First-principles data

monoclinic hafnium dioxide [P21/c], Al_Hf-Ta_Hf pair, charge +1, spin 1/2, about C1 symmetry, nucleus: O with 1 Al at 2.08 Å and 2 Hf at 2.28 to 2.31 Å, with the most spin / r2SCAN on HSE06 geometries (remark: a lower, rearranged state exists) / quadrupole coupling eQVzz/h of ¹⁷O -12.4 MHz / net spin on the atom (in its Voronoi cell) 0.774 electrons
monoclinic zirconium oxide, Ge_Zr-Si_Zr pair, charge +1, spin 1/2, about C1 symmetry, nucleus: O with 1 Si at 1.67 Å and 2 Zr at 2.44 to 2.61 Å, 2.14 Å from the atom with the most spin / r2SCAN on HSE06 geometries / quadrupole coupling eQVzz/h of ¹⁷O 6.26 MHz / net spin on the atom (in its Voronoi cell) 0.385 electrons